Task: estimate the CHGNet 0.3.0+D3(BJ) (machine-learned potential) result for BaSrZr2O6 (space group P4/mmm) (P4/mmm order with 33% unlike pairs) (remark: doubtful: the cells may differ in a second way, such as a distortion that only some of them made, so their differences needn't come from the stated change).
Answer: energy per atom referenced to the Imm2 atomic arrangement 15.29 meV/atom

Q: What does LDA (VWN) give for monoclinic VTiHfN3 (space group No. 12) (remark: doubtful: it includes the strain energy of another functional's geometry)?
A: The energy per atom referenced to the Imm2 atomic arrangement is -7.174 meV/atom.

Q: What does DFT-PBEsol give for Ga3AsSb2 (space group Cc) (Cc order)?
A: The energy per atom referenced to the Imm2 atomic arrangement is -2.058 meV/atom.

Q: What does rSCAN give for monoclinic GaAl2P3 (space group No. 9) (remark: doubtful: it includes the strain energy of another functional's geometry)?
A: The energy per atom referenced to the Imm2 atomic arrangement is -0.011 meV/atom.